Calculated properties

| Compound | System | Method | eQV_zz/h (⁶⁷Zn) [MHz] | Spin density integrated over the atom's Voronoi cell [electrons] |
|---|---|---|---|---|
| O1 Zn1 | complex formed by the Li interstitial and Ag on the Zn site, charge +1, spin 1/2, about Cs symmetry, nucleus: Zn with 4 O at 1.94 to 2.03 Å, 2.79 Å from the atom with the most spin | r2SCAN on HSE06 geometries | 11.3 | 0.012 |